compound; symmetry; system; functional; remark; critical defect concentration for a 10% drop in κ_L at room temperature [per cm³]; critical defect concentration for a 50% drop in κ_L at room temperature [per cm³]
3C-SiC; F-43m; S on C's site, charge +2, no free-carrier scattering; r²SCAN + T-matrix and Boltzmann transport; "this method missed its lab check on dopants that give free carriers; the defect's scattering is probably a little low; may not be converged in the phonon mesh"; 9.7e+18; 2.6e+20
diamond (C); -; substitutional O, -2 charge state, excluding phonon scattering by free carriers; r²SCAN + T-matrix and Boltzmann transport; this method missed its lab check on dopants that give free carriers; 1.7e+18; 2.4e+19
AlSb; F-43m; interstitial Ni, neutral; r²SCAN + T-matrix and Boltzmann transport; this method missed its lab check; 5.4e+18; 7.7e+19
diamond cubic Si; Fd3̄m; substitutional S, net charge: +1, unpaired electrons: 1, free-carrier scattering omitted; PBEsol (partly with r²SCAN force constants) + T-matrix and Boltzmann transport; "the same calculation in r2SCAN missed its lab check on dopants that give free carriers; leaves out scattering by the defect's spin or reorientation; from a small supercell, whose images affect the defect strongly"; 7.3e+18; 1.3e+20